interstitial H in amorphous In-Si-O with an In/Si atomic ratio of 5/1, mean over O sites bonded to 1 In + 1 Si
functional: DFT-r2SCAN
remark: a learned potential made the glass; not checked against measurements
E − ⟨E⟩ over O sites at q = +1: -0.04 eV